Task: estimate the HSE06 hybrid DFT result for ZnWO4 in P2/c (at 10 GPa).
Answer: theoretical electronic band gap 4.44 eV